DFT results

Crystal; Symmetry; Case; Theory; Remark; Result
In6N3PAs2; P31m; (10-10) surface, 17.3 Å film; DFT (r2SCAN); doubtful; workfunction 4.6 eV
CaPtGe; No. 198; calcium-site tantalum, 1 out of 8; DFT-PBEsol; -; "doped-site bond distance d_avg, averaged over the 20 nearest neighbours 3.528 angstrom; relative change in volume per atom -8.179 %"
RbNaCdO2; C2/c; -; DFT (r2SCAN); -; formation energy from the elements -1.3 eV per atom
Hg4TeSO8; P2; sheet, 1 layer; DFT (LDA); -; EA 4.9 eV